1. individual Pt adatom at the Au(111) B-step with triangular microfacets: r2SCAN+rVV10 (remark: the adatom is metastable, as it's lower once it enters or rearranges the surface) minimum Au distance at the step's foot 2.57 Å, AIM atomic charge at the step's foot -0.14 e, absolute Hirshfeld spin magnetic moment at the base of the step 0.00 Bohr magnetons